Q: What does B3LYP-D4/C-PCM give for the second transition state in the aqueous oxidation of the Si-P bond of SiH2(OH)-PH2 (a cluster model of phosphorus-doped silicon) by peracetic acid with HF (3 further explicit waters, etchant at 1 mol/L, its parts already together, multistep oxidation; at this point: P-O forms, Si-P breaks, O-O breaks and 2 H transfers)?
A: The Si–P distance to the leaving group is 2.366 Å and the magnitude of the imaginary vibrational frequency is 284 cm⁻¹.

Q: What does ωB97X-D3(BJ) give for the gas-phase reaction SiCl(CH₃)₃ + PH₃ → CH₃Si(CH₃)₂PH₂ + HCl?
A: The Si-P distance (new bond, first product) is 2.25 Å, the MBO of the newly formed Si–P bond in product 1 is 1.04, the Hirshfeld partial charge on the Si atom of the first product is 0.33 e, the H-Cl distance (new bond, second product) is 1.28 Å and the H–Cl Mayer bond order in the second product (new bond) is 0.99.

Q: What does ωB97X-D3(BJ) give for the gas-phase protolysis SiH(N(CH3)2)3 + PH3 → CH3N(CH3)Si(N(CH3)2)(PH2)N(CH3)CH3 + H2?
A: The Si-P distance (new bond, first product) is 2.26 Å, the MBO of the newly formed Si–P bond in product 1 is 1.07, the Hirshfeld partial charge on the Si atom of the first product is 0.39 e, the length of the new H-H bond in the second product is 0.76 Å and the second-product Mayer bond order for the new H-H bond is 1.00.